First-principles data

- thermal Ru ALD on Ru(10-15) using (ethylbenzene)(1,3-butadiene)Ru(0) and HCOOH, doses: 10 Pa for 2 s then 100 Pa for 10 s, with 5 s purges, PhEt: ethylbenzene: a mean-field microkinetic model on r2SCAN+rVV10//rev-vdW-DF2 (worse than guessing on published processes) (remark: this model missed its lab check; every site acts as a step edge in the model; the precursor already loosens a ligand as it lands; the model has no sink for the precursor's carbon, so any that stays limits growth; self-limited growth; the cycles swing, perhaps falsely, and their mean is taken) net GPC (Ru, 300 °C) 0.21 atoms/nm²
- thermal ALD of RuSi on Ru/Si-terminated CsCl-type RuSi(110) from Ru(tmm)(CO)3, then SiHCl3, then H2, doses: 10 Pa for 2 s then 100 Pa for 10 s then 100 Pa for 10 s, with 5 s purges, tmm: trimethylenemethane: a mean-field microkinetic model on optB88-vdW//rev-vdW-DF2 (worse than guessing on published processes) (remark: this model missed its lab check; the model has no sink for the precursor's carbon, so any that stays limits growth; some by-products' volatility is assumed; no growth of RuSi; that may be false, as this functional puts deposition too far uphill) net GPC (Ru, 200 °C) 0.00 atoms/nm², net GPC (Si, 200 °C) 0.0052 atoms/nm², net GPC (Ru, 400 °C) 0.057 atoms/nm², net GPC (Si, 400 °C) 0.018 atoms/nm²